When the undissociated screw dislocation in indium monophosphide (InP) (F-43m) (Burgers vector 1/2⟨110⟩, line along ⟨110⟩, core structure: shuffle set, in the middle of a six-membered ring, dipole array with cores 20 Å apart) is calculated with r2SCAN (remark: this method missed its lab check; the lowest core is split in two, so its energy depends on the cell), the core energy above that of the lowest structure in r2SCAN is 0.021 eV/Å.